Computed values

1. amorphous In-Ga mixed oxide with a molar In-to-Ga ratio of 1:1, O atom (bonded to 1 In and 2 Ga; 3.50 Å from the defect) at interstitial H (charge +1; as a hydroxyl; nearest metals Ga at 2.4 Å, Ga at 2.7 Å, In at 2.8 Å, In at 2.8 Å and In at 2.8 Å): r2SCAN meta-GGA (remark: such values missed their lab check; a learned potential made the glass) ¹⁷O quadrupole coupling constant (C_Q) 5.19 MHz, EFG asymmetry parameter η 0.14
2. Ru(chd)(CO)3 adsorbed on Al/Ru-terminated RuAl(110), chd: 1,3-cyclohexadiene: r²SCAN+rVV10//rev-vdW-DF2 (remark: the same calculation in rev-vdW-DF2 missed its lab check; the slab's lower magnetic state isn't used) ΔE_ads (negative for stable adsorption) -4.35 eV, formation energy w.r.t. Ru(s) + CH4(g) + H2O(g) + H2(g) 9.24 eV
3. amorphous Al2O3 on amorphous InGaZn4O7, Al atom (bonded to 4 O at 1.68 to 1.77 Å; 3.4 Å from the defect's centre; 1.5 Å into the amorphous Al2O3 from the interface) at In on Al's site (charge 0; 0.9 Å into the amorphous Al2O3 from the interface) in a stack: HSE06 ΔSCF (remark: atoms' shifts narrowly missed their lab check; one small model of the interface; the frozen core made Al's shifts 12% off in test molecules) Al 2p core-level shift (CLS) referenced to the same atom in the defect-free cell -0.28 eV
4. cubic Y2O3 in #206, Mn interstitial (Mn_i), chemical potentials referenced to the elemental phases: HSE06 hybrid DFT (remark: a lower state may be missing; a hybrid suits this metal reservoir poorly; not checked against measurements) E_f(q = 0, EF = E_VBM) 4.44 eV, E_f(q = -1, EF = E_VBM) 9.53 eV
5. amorphous SiOC (9 at.% C, no H, modeled as Si42C10O64), reaction Si-C + H2S → Si-SH + H-C of one molecule with one Si-C bond, at the bond site of the lowest-energy saddle point identified: r²SCAN+rVV10 (remark: barely checked against measurements; the glass is a bond-switching model; probably about 0.2 eV too low, to judge by coupled cluster on molecules) ΔE‡ relative to the molecule's lowest minimum beside the bond 1.98 eV
6. interstitially incorporated H close to where the HfO2/SiO2 stack meets a strained Si0.75Ge0.25(001) layer pseudomorphic to Si, 0.3 Å into the amorphous SiO2 from interface 4, the lower (001) face of Si0.75Ge0.25 against SiO2, bonded to 1 O at charge +1, bonded to 1 Si at charge -1: r2SCAN meta-GGA (remark: one site in one model; one charge is only metastable; its rebonding leaves an atom further out short of a bond; not converged with the cell's size; its depth differs with its charge; the same calculation in HSE06 missed its lab check) (0/-1) charge transition level above the VBM of Si0.75Ge0.25 -0.81 eV
7. oxygen vacancy (V_O) close to the interface of indium-terminated InP(001) with Al2O3, 0.1 Å into the amorphous Al2O3 from interface 1, the upper cation-terminated (001) face of InP against Al2O3: TASK (remark: one site in one model; shallow levels aren't counted; includes a wider rearrangement of the stack; a lower structure may be missing) lowest-energy charge state with the Fermi level at the InP valence band edge 2 e, most stable defect charge when the Fermi energy is at the bottom of the InP conduction band -1 e
8. gaseous SbOF, name: fluorooxoantimony: binary-encounter-Bethe (BEB) theory on Hartree-Fock orbitals with an ωB97M-V threshold (remark: this method missed its lab check) maximum of the total ionization cross section σ_ion(E) for electron collisions 6.11 Å²